1. melt-quenched amorphous Si-N-H (38 at.% N and 12 at.% H, balance Si, mass density 2.346 g cm⁻³): DFT (r2SCAN) (remark: a learned potential made the glass) static dielectric constant 9.420
2. melt-quenched amorphous Ga0.19As0.36Se0.45: DFT (r2SCAN) (remark: a learned potential made the glass) static dielectric constant 13.653